Crystal	Symmetry	Case	Functional	Remark	log10 of the equilibrium concentration of dissolved Ar in atoms per host atom at 100 °C	log10 of the equilibrium concentration of dissolved Ar in atoms per host atom at 400 °C	log10 of the equilibrium concentration of dissolved Ar in atoms per host atom at 800 °C
Pd	Fm-3m, #225	Ar–vacancy complex, p(Ar) = 1 bar, vacancies in thermal equilibrium, compound formation neglected	r2SCAN+rVV10 on rescaled r2SCAN geometries	not checked against measurements; run without spin, though r2SCAN would give the crystal moments	-68.3	-40.8	-28.0